DFT results

According to r²SCAN+rVV10 shifted to the HSE06 gap, CdZn2Te3 (space group Cc) has a refractive index n for 589 nm light polarised at 11° to the c axis of 3.08, a RI at 589 nm (along b) of 3.10 and a principal refractive index at 589 nm (30° from a) of 3.10.
According to DFT-r2SCAN, TiMoGa6 (space group P4/mmm) has a shear modulus G of 83.8 GPa, a Young's modulus of 207 GPa, a Poisson's ratio ν of 0.24, a crystallographic density D_x of 7.73 g/cm3, a bulk modulus of elasticity of 131 GPa and an A_U of 0.42.
At the r²SCAN+rVV10 level, C24H20FeN10O2 (space group P-1) shows a single-crystal elastic constant C11 of 21.0 GPa, a single-crystal elastic constant C12 of 16.6 GPa, a single-crystal elastic constant C13 of 14.2 GPa, a single-crystal elastic constant C22 of 23.5 GPa, a single-crystal elastic constant C23 of 23.6 GPa and a single-crystal elastic constant C33 of 35.8 GPa.
At the r²SCAN+rVV10 level, RbAgB2Br8 (space group R-3) shows an average volume per atom of 27.1 Å³ per atom.
According to DFT-r2SCAN, LuZn3N3 (space group P63/mmc) has a distance to the convex hull of 0.0 meV atom⁻¹, an atomisation energy per atom of 3.95 eV atom⁻¹ and a crystallographic density D_x of 8.19 g/cm3.
At the r²SCAN+U level, Mn5(HAsO4)2(AsO4)2·10H2O (space group P-1) shows a hole effective density of states (Nv) at 300 K of 1.7e+20 cm⁻³, a spacing between the uppermost valence band and the next one of like spin of 0.20 eV and a splitting between the highest spin-up and highest spin-down valence states of 0.04 eV.
At the DFT-r2SCAN level, Hf3N2 (space group R3m) shows a Drude plasma frequency of 3.24 eV, a square root of the mean-square Fermi velocity of 3.47 ×10⁵ m/s, a ρλ of 17.6 ×10⁻¹⁶ Ω m², an ω_p,min of 2.96 eV, an ω_p,max of 3.75 eV and a ρ × λ (best axis) of 12.6 ×10⁻¹⁶ Ω m².
At the r²SCAN+U+rVV10 level, CuMn2O6 (space group P-31m) shows an EFG V_zz (Cu) of -0.28 ×10²¹ V/m², a η_Q(Cu) of 0.00, an absolute value of the nuclear quadrupole coupling constant of copper of 1.52 MHz, a frequency of the uppermost Cu NQR line of 0.758 MHz, an EFG V_zz (Mn) of 2.67 ×10²¹ V/m² and a η_Q(Mn) of 0.00.
According to r²SCAN+rVV10, C6H11NO (space group C2/c) has a H–N nearest-neighbor distance of 1.03 Å, a C–H nearest-neighbor distance of 1.09 Å and a C–O nearest-neighbor distance of 1.25 Å.
At the DFT-r2SCAN level, CaLaS2 (space group P4/mmm) shows a bulk modulus B of 73 GPa.
According to DFT-r2SCAN, TiP2S6 (space group P42/m) has a P–S nearest-neighbor distance of 2.02 Å and a Ti–S nearest-neighbor distance of 2.48 Å.
At the DFT-r2SCAN level, α-TmAlB4 shows an EFG V_zz (Al) of 0.78 ×10²¹ V/m², a η_Q(Al) of 0.05, an absolute value of the nuclear quadrupole coupling constant of aluminum of 2.75 MHz and a frequency of the uppermost Al NQR line of 0.825 MHz.